First-principles data

Nb2Te3(100) (C2/m) (18.6 Å film) was studied in DFT-LDA, where its density of states N(E) averaged over approximately E_F ± 0.2 eV equals 0.575 states/eV per atom.